Task: estimate the DFT (PBE) result for the (111) surface of alpha-AuTi3 (Pm-3m) (9.3 Å film).
Answer: N(E) within ~0.2 eV of E$_F$ 1.696 states/eV per atom

Task: estimate the DFT (PBEsol) result for the (0001) surface of covellite CuS (P63/mmc) (21.6 Å film).
Answer: specific surface energy 0.71 J m-2